First-principles data

crystal & case & functional & remark & result \\
\hline
V_O in amorphous In-Ga-Zn-O (In:Ga:Zn = 3:1:2 at. ratio) & sample #7, 168 atoms & HSE06 & a learned potential made the glass; not checked against measurements; the RPA puts such levels lower in energy & defect level +2/0 below E$_C$ (positive = below the CBM), with each charge state at its minimum-energy site -0.66 eV \\
fluorine substituting for oxygen in amorphous indium gallium zinc oxide (In:Ga:Zn = 2:2:1) & on the site of a host O formerly bound to In (2.10 Å), In (2.11 Å), In (2.16 Å) and In (2.65 Å) & HSE06 & a learned potential made the glass; not checked against measurements; one site in one model; includes a lasting rearrangement of the glass & E$_c$ − ε(+/-) -0.33 eV \\
N_O defect in a-In-Ga-O (In/Ga = 1/1) & at an O site with original Ga–O bonds of 1.82 and 2.01 Å and In–O bonds of 2.16 and 2.20 Å & HISS & a learned potential made the glass; not checked against measurements, and a related check on crystals missed; a single hole may be bound too weakly; one site in one model & E$_c$ − ε(+/0) 0.07 eV; ε(+/0) − E$_v$ 3.50 eV \\
fluorine substituting for oxygen in amorphous indium gallium zinc oxide (In:Ga:Zn = 1:2:1) & O site with Ga–O = 1.85 Å, Zn–O = 1.94 Å and In–O = 2.27 Å before defect formation & HISS & a learned potential made the glass; not checked against measurements; one site in one model & E$_c$ − ε(+/-) -0.42 eV \\
Cu on B's site in free-standing monolayer h-BN & - & rev-vdW-DF2 & the conduction band edge is a weakly bound state; such values missed their lab check & E$_c$ − ε(0/-) 2.02 eV \\
O interstitial in 2:1:2 (In:Ga:Zn) amorphous In-Ga-Zn oxide & peroxide site, distances for charge 0: r(Zn–O_a) = 1.94, 1.95 Å, r(Ga–O_b) = 1.90 Å, r(Zn–O_b) = 2.10 Å & HSE06 (relaxed in HSE06) & a learned potential made the glass; not checked against measurements, and a related check on crystals missed; the RPA puts such levels lower in energy; one site in one model & E$_c$ − ε(0/2-) 0.68 eV \\
H interstitial in amorphous In-Zn-O (In:Zn = 1:2) & per-site values, averaged & HSE06 (relaxed in HSE06) & a learned potential made the glass; not checked against measurements; the RPA puts such levels lower in energy; some of its traps are shallow in r2SCAN, and may ionise in a larger cell & E$_c$ − ε(+/-) -0.91 eV; energy of the conduction band minimum relative to the (+1/-1) transition level, after any downhill hop at each charge -0.91 eV; (+1/-1) CTL below the CBM (hydridic H only at charge -1) -1.09 eV \\
substitutional N at the O site in amorphous InGaZnO$_4$ quenched at 3 K/ps & first shell of the O site before the defect is introduced: Zn at 1.98 Å, In at 2.15, 2.17 and 2.19 Å & HSE06 (relaxed in HSE06) & a learned potential made the glass; not checked against measurements, and a related check on crystals missed; the RPA puts such levels lower in energy; one site in one model & E$_c$ − ε(+/-) 1.00 eV \\
nitrogen substituting for oxygen in amorphous indium gallium zinc oxide (In:Ga:Zn = 3:1:1) & on the site of a host O formerly bound to In (2.12 Å), In (2.24 Å), In (2.34 Å) and In (2.37 Å) & DD-PBE0 & a learned potential made the glass; not checked against measurements, and a related check on crystals missed; one site in one model; includes a lasting rearrangement of the glass & E$_c$ − ε(+/-) 0.69 eV; ε(+/-) − E$_v$ 2.28 eV \\
H interstitial in 1:3:6 (In:Ga:Zn) amorphous In-Ga-Zn oxide & sample #5, 154 atoms & HSE06 & a learned potential made the glass; not checked against measurements; the RPA puts such levels lower in energy & charge transition level ε(+1/-1) below the CBM using the lowest-energy site of each charge state (-1 state restricted to the hydride) -0.69 eV; defect level +1/-1 below E$_C$ (positive = below the CBM), with each charge state at its minimum-energy site -0.60 eV \\
O interstitial in amorphous Ga-Zn-O (Ga:Zn = 2:1) & peroxo species when q = 0, r(O–Ga) = 2.06, 2.22 Å and, for the partner atom, r(O′–Ga) = 1.95, 2.08 Å & HSE06 (relaxed in HSE06) & a learned potential made the glass; not checked against measurements, and a related check on crystals missed; the RPA puts such levels lower in energy; one site in one model & E$_c$ − ε(0/2-) 1.43 eV \\
V_O defect in amorphous In-Ga oxide, In/Ga = 1/2 & sample #7, 180 atoms & DD-PBE0 & a learned potential made the glass; not checked against measurements & defect level +2/0 below E$_C$ (positive = below the CBM), with each charge state at its minimum-energy site 0.16 eV \\